Simulation summary

Within RPBE, hexagonal cesium cadmium bromide(10-10) (film 19.8 angstroms in thickness) (remark: doubtful: it includes the strain energy of another functional's geometry) is found to have a γ_surf of 0.07 J/m^2.

ScInSiGeO7 in P1 was studied in GGA-PBE, where its conduction-band effective mass equals 0.44 m_e.

Within rVV10, a neutral tin vacancy (9-fold site) in ferroelectric SnPS3 (40-atom host supercell) is found to have a calculated largest spacing between adjacent energy levels near the Fermi level of 1.914 eV and a calculated energy separation between the highest filled and lowest empty states of 0.000 eV.

Within r2SCAN meta-GGA, gallium replacing silicon (site 3 of 5) in Si5C2Ge3 in Cm, #8 (substituted fraction x = 1/15) (remark: doubtful: it includes the strain energy of another functional's geometry) is found to have a ΔE_sub of 0.04 eV.

Within GGA-PBEsol, In6P3Sb2As in Cm, #8 is found to have a minimum interatomic distance of 2.545 Å.

zincblende cadmium oxide was studied in r2SCAN meta-GGA, where its calculated energy separation between the highest filled and lowest empty states equals 0.040 eV.

SnGe2SeTe2(11-20) in P3m1, #156 (film 8.3 angstroms in thickness) was studied in DFT-LDA, where its calculated smallest valence-to-conduction band gap at the same k-point equals 0.648 eV.

Within GGA-PBE, NiPd(11-20) in R-3m, #166 (film 6.7 angstroms in thickness) is found to have a vacuum work function of 4.52 eV.

Within DFT-LDA, NiCo2Pt4Fe in P-4m2, #115 is found to have a N(E) within ~0.4 eV of E_F of 1.173 states/eV per atom, a spin polarization near E_F of -40.68 % and a maximum atom-resolved spin moment of 2.843 μ_B.

InSc3N4(110) in P4/mmm, #123 (film 11.3 angstroms in thickness) was studied in GGA-PBEsol, where its γ_surf equals 1.18 J/m^2.

vacancy-ordered double perovskite cesium hexabromoplatinate(110) (film 11.3 angstroms in thickness) was studied in GGA-PBEsol, where its electron affinity equals 5.02 eV.

Within PET-OMat-S (machine-learned potential), a neutral silicon antisite on the tin site in SnSiO4 in C2221, #20 (24-atom supercell, referenced to the pure elements) is found to have a ΔE_f of -4.41 eV.

ZnHgS2O8 in Pm, #6 was studied in PW91, where its formation energy per atom equals -1.32 eV per atom.

A film with its surfaces parallel to the (10-10) planes of aluminum arsenide (thickness ≈ 14 Å) was studied in PBE+D3(BJ), where its electron affinity equals 3.85 eV.

Within PET-OMat-S (machine-learned potential), Pb5S4Se in R-3m, #166 is found to have a G_VRH of 25.63 GPa, a polycrystalline Young's modulus (Hill) of 65.27 GPa, an elastic modulus C11 of 80.02 GPa, an elastic modulus C12 of 25.47 GPa, an elastic modulus C13 of 37.98 GPa and an elastic modulus C33 of 68.87 GPa.

A neutral monovacancy in carbon in I41/amd, #141 (biaxial ε_∥ = -1% on (001), 32 atoms/cell) was studied in r2SCAN meta-GGA, where its net spin magnetic moment per cell equals 2 μ_B and its maximum atom-resolved spin moment equals 0.288 μ_B.

A neutral N interstitial in γ-MoC in P-6m2 (36-atom cell, Mo-rich) was studied in r2SCAN+rVV10+SOC (remark: doubtful: it includes the strain energy of another functional's geometry), where its ΔE_f equals 3.21 eV.

NiTiSi4 in R-3m, #166 was studied in GGA-PBE, where its N(E) within ~0.2 eV of E_F equals 0.344 states/eV per atom.

Tantalum replacing zirconium in TiZrSi4 in F222, #22 (substituted fraction x = 1/6) was studied in PET-OMAD-S (machine-learned potential), where its ΔE_sub equals -0.04 eV.

Within GGA-PBE, germanium replacing silicon in SnMg2SiN4 in I-4, #82 (substituted fraction x = 1/4) is found to have a calculated largest spacing between adjacent energy levels near the Fermi level of 1.933 eV and a calculated energy separation between the highest filled and lowest empty states of 1.933 eV.

An atomically thin sheet of BiSb3Se3Te3 in Cm, #8 (1 layer thick) was studied in PBE+D3(BJ), where its formation energy per atom equals -0.13 eV per atom.

LaYO3 in Cm was studied in HSE06@PBE, where its calculated largest spacing between adjacent energy levels near the Fermi level equals 5.816 eV and its calculated energy separation between the highest filled and lowest empty states equals 5.816 eV.

Li4SSe in R-3m, #166 was studied in PET-OMat-S (machine-learned potential), where its lowest zone-centre optic mode frequency (negative when imaginary) equals 107.2 cm-1.

Arsenic replacing sulfur (site 1 of 3) in Cd2SSe in P1, #1 (substituted fraction x = 1/6) was studied in GGA-PBEsol, where its ΔE_sub equals 2.16 eV.

face-centered cubic ruthenium was studied in GGA-PBEsol, where its N(E) within ~0.4 eV of E_F equals 1.009 states/eV per atom.

The (11-20) surface of In2AlNP2 in P3m1 (7.7 Å film) was studied in GGA-PBEsol, where its calculated smallest valence-to-conduction band gap at the same k-point equals 0.935 eV.

As measured, bulk Bi (R-3m) has a smallest direct gap of 0.01 eV (0 K, L-point gap of a semimetal, indirect band overlap). Within r2SCAN meta-GGA, rhombohedral bismuth(10-11) (film 7.6 angstroms in thickness) is found to have a calculated band gap of 0.00 eV.

Nitrogen replacing oxygen (next to 1 Hf and 2 Ti) in hafnium titanate in Cm, #8 (with 12.5% nitrogen) was studied in vdW-DF2, where its net spin magnetic moment per cell equals 1 μ_B and its maximum atom-resolved spin moment equals 0.723 μ_B.

C substituting for N (next to 3 Si) in Ge3Si3N8 in P-6 (6.25% C) was studied in HSE06@PBE, where its calculated energy separation between the highest filled and lowest empty states equals 1.848 eV, its net spin magnetic moment per cell equals 1 μ_B and its maximum atom-resolved spin moment equals 0.230 μ_B.

The (111) surface of NaTh3 in Pm-3m (5.7 Å film) was studied in GGA-PBEsol, where its N(E) within ~0.2 eV of E_F equals 1.788 states/eV per atom.

In the lab, In2O3 (Ia-3) shows an electron affinity of 4.5 eV. corundum-type indium oxide(0001) in R-3c, #167 (film 4.9 angstroms in thickness) was studied in DFT-LDA, where its electron affinity equals 4.68 eV.

WC-type niobium nitride(11-20) (film 11.8 angstroms in thickness) was studied in PET-OMat-S (machine-learned potential), where its γ_surf equals 2.72 J/m^2.